We ran r2SCAN meta-GGA on orthorhombic SrI₂ (space group Pnnm) and found that its ΔEf is -1.94 eV/atom. In experiments on SrI2 (Pbca), the formation enthalpy is -135.5 kcal/mol (298 K).
When orthorhombic Cr₂PdRb₂Te₂Se₂ (space group Fmm2) is calculated with r2SCAN+rVV10, the ΔEf is -0.77 eV/atom.
When CdSnAs (space group P63mc) is calculated with r2SCAN+rVV10, the ΔEf is -0.09 eV/atom.
We ran r2SCAN meta-GGA on tetragonal PaYCe₂O₈ (space group I4̄m2) and found that its ΔEf is -3.87 eV/atom.
We ran r2SCAN+rVV10 on WSe3 (space group P3) and found that its ΔEf is -0.41 eV/atom.
We ran r2SCAN meta-GGA on hexagonal Zr₃Hf₄N (space group P6₃22) and found that its ΔEf is -0.52 eV/atom.
We ran r2SCAN+rVV10 on rhombohedral InS (space group R3̄m) and found that its ΔEf is -0.61 eV/atom. As measured, InS (Pnnm) has a formation enthalpy of -33 kcal/mol (298 K).
We ran r2SCAN meta-GGA on orthorhombic Ga₂Ge₇ (space group Cmc2₁) and found that its ΔEf is 0.05 eV/atom.
When trigonal HfMg (space group P3̄m1) (non-spin-polarized) is calculated with r2SCAN meta-GGA, the ΔEf is 0.04 eV/atom.
When rhombohedral GaMn₂C (space group R3̄m) is calculated with r2SCAN meta-GGA, the ΔEf is -0.14 eV/atom.
We ran r2SCAN+rVV10 on tetragonal ZrPb₃O₅ (space group I4mm) and found that its ΔEf is -2.02 eV/atom.
When cubic Fe₄CoZnO₈ (space group F4̄3m) is calculated with r2SCAN+U, the ΔEf is -1.65 eV/atom.
When YMnGe (space group P4/nmm) is calculated with r2SCAN meta-GGA, the ΔEf is -0.72 eV/atom.
We ran r2SCAN+U on monoclinic V₂LuLaO₆ (space group P2₁) and found that its ΔEf is -3.23 eV/atom.
We ran r2SCAN+rVV10 on tetragonal ordered InTe₀.₅S₂.₅ (space group I4̄) and found that its ΔEf is -0.43 eV/atom.
When RaSnWO6 (space group P312) is calculated with r2SCAN meta-GGA, the ΔEf is -2.40 eV/atom.
We ran r2SCAN+rVV10 on tetragonal Mg₂La₂Te₅ (space group P4̄m2) and found that its ΔEf is -1.47 eV/atom.
When tetragonal PtLaPO (space group I4/mmm) is calculated with r2SCAN+rVV10, the ΔEf is -2.14 eV/atom.
We ran r2SCAN+rVV10 on monoclinic SnInSiSb (space group Pc) and found that its ΔEf is -0.05 eV/atom.
We ran r2SCAN+rVV10 on SbC2N2F5 (space group Cmcm) and found that its ΔEf is -1.19 eV/atom.
We ran r2SCAN+rVV10 on tetragonal ZrOTe (space group P4/nmm) and found that its ΔEf is -2.41 eV/atom.
We ran r2SCAN meta-GGA on tetragonal AlBe₂Co₂ (space group P4/mmm) and found that its ΔEf is -0.31 eV/atom.
We ran r2SCAN meta-GGA on orthorhombic Y₉Sb₇O₂₄ (space group Cmm2) and found that its ΔEf is -2.82 eV/atom.
We ran r2SCAN meta-GGA on monoclinic RuTiO₄ (space group P2₁/c) and found that its ΔEf is -2.21 eV/atom.